First-principles data

wurtzite gallium mononitride, beryllium at the gallium position neighboring a vacancy on the nitrogen sublattice (Be_Ga–V_N), charge 0, C3v symmetry, local vibrational mode: the 2nd highest of 3, 2-fold degenerate, in a phonon gap by DFT-r2SCAN -> fractional contribution of the defect's beryllium atom to the kinetic energy of the mode 0.23, fractional contribution to the mode's kinetic energy from the largest contributor of 3 nitrogen atoms 1.71 Å from the defect's beryllium 0.18, mode kinetic energy fraction on N at 1.71 Å from the defect Be atom (2nd highest value among 3 such neighbors) 0.18, kinetic energy distribution (KED) fraction for the 3rd most contributing of 3 N atoms located 1.71 Å from the defect Be 0.17
wurtzite AlN (space group P63mc), B on Al's site next to Y on Al's site, charge 0, Cs symmetry, local vibrational mode: the 2nd highest of 3 by DFT-r2SCAN (remark: may lie within the host's longitudinal optical band) -> fractional contribution of the defect's boron atom to the kinetic energy of the mode 0.50, fraction of the mode's kinetic energy on an N atom 1.55 Å from the defect's B (larger fraction of 2 such atoms) 0.09, mode kinetic energy fraction on N at 1.55 Å from the defect B atom (lower value of 2 such neighbors) 0.08, modal KE fraction (N neighbour, 1.47 Å from defect B) 0.06, tilt of the defect B atom's oscillation direction away from the c-axis 89 deg
monoclinic ZrO2 (space group P21/c), N on O's site next to Y on Zr's site, charge +3, at a 3-fold site of O, C1 symmetry, local vibrational mode: the highest of 2 by DFT-r2SCAN -> fractional contribution of the defect's nitrogen atom to the kinetic energy of the mode 0.61, modal KE fraction (O neighbour, 1.35 Å from defect N) 0.26, modal KE fraction (O neighbour, 1.37 Å from defect N) 0.13
ferroelectric orthorhombic hafnium(IV) oxide, fluorine at the oxygen position neighboring interstitial hydrogen (F_O–H_i), charge -2, at a 3-fold site of O, C1 symmetry, local vibrational mode: the highest of 3 by DFT-r2SCAN -> fractional contribution of the defect's hydrogen atom to the kinetic energy of the mode 0.99
hafnium zirconate (space group #7), lanthanum at the zirconium position neighboring silicon at the hafnium position (La_Zr–Si_Hf), polar orthorhombic phase, Hf and Zr in alternate (001) planes, charge -1, C1 symmetry, local vibrational mode: the 3rd highest of 3 by DFT-r2SCAN (remark: may lie within the host's longitudinal optical band) -> fractional contribution of the defect's silicon atom to the kinetic energy of the mode 0.16, fraction of the mode's kinetic energy on an O atom 1.69 Å from the defect's Si (larger fraction of 2 such atoms) 0.10, mode kinetic energy fraction on O at 1.69 Å from the defect Si atom (lower value of 2 such neighbors) 0.09, kinetic energy distribution (KED) fraction for one oxygen atom in the vicinity of the defect 0.04, modal KE fraction (O neighbour, 1.66 Å from defect Si) 0.04, modal KE fraction (O neighbour, 1.68 Å from defect Si) 0.03
diamond-cubic germanium (space group #227), substitutional arsenic impurity neighboring interstitial oxygen (As_Ge–O_i), at the measured lattice, charge +1, C1 symmetry, local vibrational mode: the highest of 2, an asymmetric Ge-O-Ge stretch by DFT-r2SCAN -> fractional contribution of the defect's oxygen atom to the kinetic energy of the mode 0.91, kinetic energy fraction of the mode localized on a Ge neighbor at 1.76 Å from the defect O 0.05, kinetic energy fraction of the mode localized on a Ge neighbor at 1.79 Å from the defect O 0.04, angle between ⟨111⟩ and the displacement of the defect O atom 2 deg
zinc-blende indium monophosphide (space group #216), phosphorus antisite on the indium site neighboring a phosphorus antisite on the indium site (P_In–P_In), charge -2, C1 symmetry, local vibrational mode: the 8th highest of 10 found about its light atoms, mostly of atoms other than the defect's P and P, in a phonon gap by DFT-r2SCAN (remark: further local modes may be missing) -> fractional contribution to the mode kinetic energy from one P neighbor 2.23 Å from the defect's P 0.03, kinetic energy distribution (KED) fraction for one indium atom in the vicinity of the defect 0.03
4H-carborundum, aluminum at the silicon position neighboring a carbon interstitial (Al_Si–C_i), 4H polytype, charge +3, Cs symmetry, local vibrational mode: the 7th highest of 7 found about its light atoms, shared by the defect's Al and C, in a phonon gap by DFT-r2SCAN (remark: further local modes may be missing) -> fractional contribution of the defect's carbon atom to the kinetic energy of the mode 0.39, kinetic energy fraction of the mode localized on a C neighbor at 2.12 Å from the defect Al 0.23, fractional contribution of the defect's aluminum atom to the kinetic energy of the mode 0.18, fractional contribution to the mode kinetic energy from one C neighbor 1.32 Å from the defect's C 0.03, tilt of the defect C atom's oscillation direction away from the c-axis 50 deg